First-principles data

In the lab, GaSe (phase not stated) shows an electron affinity of 3.35 eV. A two-dimensional (2D) nanosheet of 3R-GaSe (3 layers) was studied in r2SCAN+D3(BJ), where its E_vac − E_CBM equals 3.73 eV. V_{N}^× (site 2 of 4) in Al1 Ga3 N4 (space group P3m1, #156) (under +3% of biaxial strain in the (0001) plane, 32-atom cell) was studied in r²SCAN (remark: doubtful), where its total magnetization of the cell equals 0.168 μB and its highest spin magnetic moment among all atomic sites equals 0.008 μB.